Simulation summary

formula & symmetry & functional & result \\
\hline
C19H19NO & Cc & r2SCAN+rVV10 shifted to the HSE06 gap & static refractive index n(0) 1.75; ion-clamped dielectric constant 3.05; n at 589 nm 1.78; static electronic birefringence 0.152; double refraction for 589 nm light 0.171; constringence 29 \\
Cu2La2O2TeSe & P4mm & r2SCAN shifted to the HSE06 gap & static refractive index n(0) 2.66; ion-clamped dielectric constant 7.07; n at 589 nm 2.89; static electronic birefringence 0.082; double refraction for 589 nm light 0.137; direct absorption edge (α = 1 μm⁻¹) 2.50 eV \\